Simulation summary

[RPBE] O at the symmetric [12̄10] tilt grain boundary with (101̄2) boundary plane in hcp Ru, one solute atom per 0.69 nm² (remark: the same calculation in r2SCAN missed its lab check): solute trapping energy at the most stable trap site relative to an interstitial site in bulk Ru, negative if trapped = -1.19 eV
[DFT (PBEsol)] O at the coincidence boundary between Ru (0001) and WC-prototype TaN (0001) terminated by Ta, one solute atom per 1.01 nm², matched at 16:13 surface cells, rotated by 13.9°, TaN strained by 2.2% and 2.2% (remark: not checked against measurements; an idealized interface, with no sites tried inside the TaN): solute trapping energy at the most stable trap site relative to an interstitial site in bulk Ru, negative if trapped = -3.81 eV
[DFT (r2SCAN)] N at the coincidence interface of Ru(0001) with Si-terminated 3C-SiC(111), most stable interstitial site, one solute atom per 0.76 nm², matched at 4:3 surface cells, rotated by 30°, SiC strained by 1.4% and 1.4% (remark: not checked against measurements; an idealized interface, with no sites tried inside the SiC): segregation energy relative to an interstitial site in bulk Ru (negative = favorable segregation) = -1.92 eV
[DFT (PBEsol)] H segregated to the coincidence interface between Ru(0001) and O-terminated alpha-quartz SiO₂(0001), one solute atom per 0.82 nm², matched at 13:4 surface cells, rotated by 13.9°, SiO2 strained by -0.9% and -0.9% (remark: not checked against measurements; an idealized interface, with no sites tried inside the SiO2): solute trapping energy at the most stable trap site relative to an interstitial site in bulk Ru, negative if trapped = -0.68 eV
[DFT (PBEsol)] interfacial B in the Ru(0001)/β-Si₃N₄(0001) coincidence-lattice supercell, one solute atom per 1.58 nm², matched at 25:3 surface cells, rotated by 30°, Si3N4 strained by 2.6% and 2.6% (remark: not checked against measurements; an idealized interface, with no sites tried inside the Si3N4): solute trapping energy at the most stable trap site relative to an interstitial site in bulk Ru, negative if trapped = -1.79 eV
[DFT (r2SCAN)] Ru(0001)/Ti(0001) coincidence interface with a solute H atom, one solute atom per 1.01 nm², matched at 16:13 surface cells, rotated by 13.9°, Ti strained by 2.2% and 2.2% (remark: not checked against measurements; an idealized interface, with no sites tried inside the Ti): solute trapping energy at the most stable trap site relative to an interstitial site in bulk Ru, negative if trapped = -1.08 eV
[DFT (r2SCAN)] H at the Ru(0001)/TiN(111) coincidence interface with Ti-terminated TiN, one solute atom per 1.01 nm², matched at 16:13 surface cells, rotated by 13.9°, TiN strained by 0.3% and 0.3% (remark: not checked against measurements; an idealized interface, with no sites tried inside the TiN): solute trapping energy at the most stable trap site relative to an interstitial site in bulk Ru, negative if trapped = -0.52 eV
[DFT (r2SCAN)] B solute at the Ru(0001)∥bcc-Ta(110) CSL interface, most stable interstitial site, one solute atom per 0.76 nm², matched at 6:5 surface cells, rotated by 19.5°, Ta strained by 0.2% and -1.8% (remark: not checked against measurements; an idealized interface, with no sites tried inside the Ta): segregation energy relative to an interstitial site in bulk Ru (negative = favorable segregation) = -1.15 eV
[RPBE] C at the coincidence interface of Ru(0001) with N-terminated wurtzite AlN(000-1), one solute atom per 0.76 nm², matched at 4:3 surface cells, rotated by 30°, AlN strained by 0.5% and 0.5% (remark: not checked against measurements; an idealized interface, with no sites tried inside the AlN): solute trapping energy at the most stable trap site relative to an interstitial site in bulk Ru, negative if trapped = -0.58 eV